Simulation summary

* Ca3Sn in P63/mmc, (0001) surface, 11.1 Å film: r²SCAN+SOC WF 3.1 eV
* In4Ga3P3As4 in Cm, Ti substituting for In (next to 3 As and 1 P), 1 in 12: PET-OMat-S (machine-learned potential) substitution energy E_sub -0.2 eV
* ordered Ta₀.₄Nb₀.₆ in Fmmm: DFT (PBEsol) atomic volume 18 Å3/atom
* RuIr₈ in I4/mmm: HSE06 hybrid DFT near-Fermi-level density of states (DOS, window half-width ≈ 0.2 eV) 0.619 states/eV per atom